Relaxed structures from a DFT study of HfCp(NMe2)3 adsorbed on amorphous SiO2 with 4.1 Si-CH3 per nm²

They can include metastable forms and reference structures, such as a clean host or a free molecule. Learned potentials proposed many of the starting structures, and made any amorphous part.

A slab (C17H47HfN3O54Si29), relaxed in r2SCAN+rVV10 with the first 34 atoms held:
151
Lattice="12.0481 0 0 -0.1842 12.0409 0 0 0 35" pbc="T T F"
H 6.495 8.504 5
H 1.397 2.37 5.221
H 5.891 4.253 5.189
H 11.44 11.547 5.236
O 0.269 11.591 5.618
O 0.771 2.226 5.933
O 8.161 3.645 6.092
H 10.633 4.226 6.212
Si 6.606 3.958 6.436
Si 6.571 8.685 6.449
Si 0.771 0.764 6.654
O 7.192 10.182 6.744
H 2.94 4.14 6.884
Si 9.444 3.98 7.027
O 5.941 2.668 7.147
O 7.549 7.546 7.092
O 5.076 8.57 7.086
O 2.237 0.405 7.21
O 6.488 5.182 7.481
O 9.145 0.083 7.704
O 11.695 0.874 7.784
O 9.067 5.368 7.81
O 3.884 10.753 7.875
O 9.703 2.679 7.951
Si 7.654 6.183 7.968
Si 7.948 10.878 8
Si 3.326 0.06 8.346
Si 10.2 1.178 8.301
Si 4.285 9.267 8.312
O 8.806 9.659 8.647
O 2.967 8.441 8.835
O 6.863 11.426 9.101
O 5.329 9.28 9.562
O 2.308 11.819 9.685
Si 2.994 4.303 8.335
O 2.983 5.897 8.483
O 4.469 1.165 8.659
Si 5.356 2.519 8.665
O 4.365 3.745 8.985
O 1.777 3.619 9.165
O 7.328 6.456 9.526
Si 2.849 7.031 9.595
O 6.513 2.626 9.812
O 10.331 1.083 9.901
Si 9.225 9.485 10.203
O 1.422 6.826 10.341
O 10.707 10.042 10.435
O 11.71 3.265 10.585
O 4.148 7.029 10.581
Si 1.281 3.336 10.684
O 9.043 7.974 10.716
Si 7.104 11.453 10.711
O 9.017 3.138 10.823
Si 10.44 2.328 10.935
Si 4.983 8.397 10.917
Si 7.569 2.408 11.024
Si 7.706 7.086 10.962
Si 2.027 0.319 11.132
O 7.917 0.839 11.065
O 8.207 10.357 11.093
O 1.979 1.954 11.218
O 0.338 11.86 11.353
O 6.425 7.957 11.514
O 1.659 4.598 11.668
Si 11.463 10.607 11.744
O 5.885 11.212 11.745
Si 1.172 6.157 11.804
O 3.972 9.246 11.853
O 8.069 5.981 12.062
O 0.351 9.364 12.183
O 2.792 11.661 12.25
O 10.736 1.762 12.407
O 11.721 6.205 12.433
O 7.046 2.724 12.535
O 1.956 7.198 12.802
Si 3.382 10.304 12.935
O 10.416 11.184 12.86
H 10.407 4.301 13.163
H 8.93 3.429 13.293
Si 1.164 8.549 13.322
Si 5.995 11.183 13.407
Si 10.313 0.641 13.499
Si 8.581 5.829 13.612
C 9.488 4.229 13.745
H 7.094 9.063 13.726
H 8.312 10.326 13.709
O 8.749 0.956 13.833
O 6.205 0.667 13.925
Si 7.345 1.804 13.887
O 2.269 9.578 13.87
H 2.452 3.485 13.987
H 4.212 3.572 13.964
Si 11.33 6.641 13.999
O 9.735 6.946 13.993
O 4.564 10.656 13.951
C 7.311 10.081 14.052
O 0.052 8.046 14.375
C 3.32 3.889 14.528
H 3.26 4.979 14.488
H 6.334 5.363 14.491
H 6.701 7.085 14.536
C 7.119 6.091 14.709
H 0.334 0.708 14.802
H 9.752 3.961 14.766
H 11.974 4.38 14.837
C 11.318 0.813 15.025
H 7.291 10.101 15.145
C -0.075 5.402 15.21
H 2.572 1.519 15.4
H 3.619 7.539 15.376
H 4.333 1.576 15.484
H 11.161 1.788 15.489
C 7.135 2.739 15.455
H 6.116 3.13 15.516
H 0.956 5.666 15.464
H 7.829 3.556 15.623
H 11.055 0.044 15.755
H 7.381 6.021 15.766
C 3.416 1.97 15.944
N 3.344 3.42 15.898
H 11.407 5.423 16.144
H 4.776 6.402 16.068
H 7.253 2.02 16.271
C 3.967 7.094 16.32
H 1.43 7.869 16.596
H 0.919 2.707 16.735
H 4.4 7.908 16.924
H 3.365 1.603 16.974
N 2.898 6.405 17.013
H 6.399 4.649 17.421
C 1.863 7.321 17.444
H 11.568 3.351 17.61
Hf 3.229 4.494 17.628
C 0.544 2.96 17.726
H 1.056 6.775 17.937
H 2.255 8.071 18.148
H 5.435 2.267 18.18
C 5.7 4.48 18.225
H 0.464 2.03 18.312
N 1.406 3.932 18.366
C 5.189 3.218 18.626
H 5.307 6.53 18.997
C 5.128 5.467 19.057
H 11.905 4.695 19.574
C 4.301 3.431 19.703
C 0.878 4.296 19.663
C 4.262 4.821 19.967
H 1.486 5.069 20.136
H 3.74 2.671 20.226
H 0.829 3.435 20.349
H 3.681 5.307 20.737

A slab (C17H47HfN3O54Si29), relaxed in r2SCAN+rVV10 with the first 34 atoms held:
151
Lattice="12.0481 0 0 -0.1842 12.0409 0 0 0 35" pbc="T T F"
H 6.495 8.504 5
H 1.397 2.37 5.221
H 5.891 4.253 5.189
H 11.44 11.547 5.236
O 0.269 11.591 5.618
O 0.771 2.226 5.933
O 8.161 3.645 6.092
H 10.633 4.226 6.212
Si 6.606 3.958 6.436
Si 6.571 8.685 6.449
Si 0.771 0.764 6.654
O 7.192 10.182 6.744
H 2.94 4.14 6.884
Si 9.444 3.98 7.027
O 5.941 2.668 7.147
O 7.549 7.546 7.092
O 5.076 8.57 7.086
O 2.237 0.405 7.21
O 6.488 5.182 7.481
O 9.145 0.083 7.704
O 11.695 0.874 7.784
O 9.067 5.368 7.81
O 3.884 10.753 7.875
O 9.703 2.679 7.951
Si 7.654 6.183 7.968
Si 7.948 10.878 8
Si 3.326 0.06 8.346
Si 10.2 1.178 8.301
Si 4.285 9.267 8.312
O 8.806 9.659 8.647
O 2.967 8.441 8.835
O 6.863 11.426 9.101
O 5.329 9.28 9.562
O 2.308 11.819 9.685
Si 2.996 4.302 8.334
O 2.987 5.896 8.478
O 4.468 1.165 8.659
Si 5.356 2.518 8.665
O 4.365 3.744 8.985
O 1.778 3.619 9.166
O 7.329 6.455 9.527
Si 2.851 7.029 9.591
O 6.515 2.625 9.808
O 10.335 1.087 9.901
Si 9.224 9.484 10.204
O 1.422 6.817 10.334
O 10.706 10.038 10.445
O 11.711 3.271 10.587
O 4.149 7.028 10.58
Si 1.282 3.334 10.684
O 9.041 7.973 10.715
Si 7.106 11.456 10.71
O 9.016 3.142 10.819
Si 10.439 2.334 10.934
Si 4.981 8.397 10.915
Si 7.568 2.41 11.023
Si 7.701 7.089 10.964
Si 2.026 0.314 11.134
O 7.921 0.843 11.062
O 8.206 10.358 11.092
O 1.972 1.949 11.218
O 0.343 11.844 11.366
O 6.423 7.963 11.514
O 1.67 4.594 11.669
O 5.885 11.22 11.743
Si 1.185 6.155 11.801
O 3.97 9.248 11.849
Si 11.453 10.604 11.76
O 8.053 5.994 12.077
O 0.318 9.353 12.225
O 2.799 11.662 12.25
O 10.733 1.771 12.408
O 11.74 6.195 12.442
O 7.038 2.732 12.527
O 1.97 7.205 12.787
Si 3.388 10.305 12.934
O 10.401 11.197 12.862
H 10.388 4.308 13.155
H 8.884 3.48 13.259
Si 1.175 8.541 13.335
Si 5.997 11.2 13.403
Si 10.297 0.655 13.499
Si 8.582 5.861 13.623
C 9.467 4.247 13.736
H 7.103 9.087 13.735
H 8.319 10.352 13.707
O 8.736 0.975 13.83
O 6.19 0.686 13.918
Si 7.33 1.826 13.891
O 2.275 9.58 13.87
O 4.572 10.656 13.947
H 4.345 4.99 13.985
Si 11.335 6.636 13.999
O 9.751 6.976 13.971
C 7.319 10.108 14.054
H 2.628 4.666 14.194
O 0.098 8.005 14.411
H 3.809 3.375 14.478
C 3.623 4.443 14.608
H 6.722 7.132 14.56
H 9.716 3.94 14.749
H 6.393 5.403 14.678
H 0.317 0.656 14.792
H 11.949 4.358 14.804
C 7.172 6.16 14.772
H 3.235 0.822 14.997
C 11.31 0.815 15.023
H 7.3 10.136 15.146
C 11.907 5.364 15.219
H 11.201 1.805 15.471
C 7.133 2.761 15.457
H 0.865 5.628 15.548
H 6.091 3.077 15.567
H 7.771 3.627 15.59
H 4.457 6.769 15.637
H 2.088 1.974 15.69
H 11.018 0.071 15.767
H 7.513 6.17 15.809
H 2.7 6.675 15.775
C 2.817 1.196 15.943
N 3.729 4.82 16.005
H 11.27 5.343 16.107
C 3.642 6.258 16.168
H 5.272 0.25 16.294
H 7.331 2.063 16.275
H 2.269 0.364 16.416
N 3.855 1.724 16.802
H 0.475 3.329 17.101
C 4.801 0.695 17.179
H 3.714 6.54 17.223
H 6.038 5.459 17.396
Hf 3.618 3.568 17.619
H 4.125 11.918 17.731
H 5.585 1.112 17.813
H 1.296 5.757 17.902
C 1.091 3.537 17.963
H 7.344 4.52 18.137
C 6.332 4.924 18.298
C 1.526 4.819 18.384
N 5.386 3.869 18.591
H 1.463 1.513 18.81
C 1.608 2.581 18.866
H 6.404 5.65 19.124
C 2.314 4.653 19.543
H 6.776 2.746 19.709
C 5.761 3.162 19.796
C 2.368 3.268 19.839
H 5.088 2.325 19.992
H 2.802 5.438 20.1
H 2.89 2.821 20.671
H 5.755 3.816 20.683
